Zr4TaN4 (001) [I4/m], thickness t = 4.6 Å by r²SCAN -> mean nearest-neighbour distance 2.190 Å, slab thickness between the outermost nuclei 2.511 Å, smallest interatomic separation 2.189 Å
Mn3Sb, (111) surface slab, ~9 Å thick, outermost Mn replaced by Rh by PBEsol -> mean nearest-neighbour distance 2.596 Å, distance between the outermost atomic planes 7.136 Å, shortest interatomic distance between a substituted site and the remainder of the film 2.572 Å
HfTiNiSi3 (010) [Amm2], thickness t = 3.7 Å by PBEsol -> mean nearest-neighbour distance 2.405 Å, slab thickness between the outermost nuclei 3.128 Å, smallest interatomic separation 2.247 Å
Tm2Ni2Al (010) [Immm], thickness t = 5.3 Å by PBEsol -> mean nearest-neighbour distance 2.469 Å, slab thickness between the outermost nuclei 4.436 Å, smallest interatomic separation 2.223 Å